{"compound": "C6H12Se2", "space_group": "P-1", "method": "HSE06+D3(BJ)", "remark": "doubtful", "reciprocal of the direction-averaged inverse hole effective mass [m₀]": 4.632}
{"compound": "C₂N₄O₄S₃", "space_group": "C2/c, monoclinic", "method": "rVV10", "reciprocal of the direction-averaged inverse hole effective mass [m₀]": 3.875}
{"compound": "ilmenite-type ZnSnO₃", "system": "-1% strain applied along the [0001] axis", "method": "PBEsol+D3", "reciprocal of the direction-averaged inverse hole effective mass [m₀]": 2.282, "total energy per atom referenced to zero strain [meV per atom]": 0.597, "σ_uniaxial (tensile > 0) [GPa]": -1.684}
{"compound": "NaLi₂Ba₃SbBi₂", "space_group": "Imm2, orthorhombic", "method": "GGA-PBEsol", "reciprocal of the direction-averaged inverse hole effective mass [m₀]": 0.175, "energy relative to the ordered Amm2 structure [meV per atom]": 0.037}
{"compound": "TlGaF₆", "space_group": "R3̄, rhombohedral", "method": "HSE", "remark": "doubtful", "reciprocal of the direction-averaged inverse hole effective mass [m₀]": 2.065}
{"compound": "ScPO₄", "space_group": "P6₂22, hexagonal", "system": "with the lattice vectors of AlPO₄", "method": "LAK", "reciprocal of the direction-averaged inverse hole effective mass [m₀]": 2.801}
{"compound": "SO₃", "space_group": "P2₁/c, monoclinic", "method": "rev-vdW-DF2", "reciprocal of the direction-averaged inverse hole effective mass [m₀]": 3.536}
{"compound": "BaYLiS₃", "space_group": "P2₁/m, monoclinic", "method": "LAK", "remark": "doubtful", "reciprocal of the direction-averaged inverse hole effective mass [m₀]": 1.123}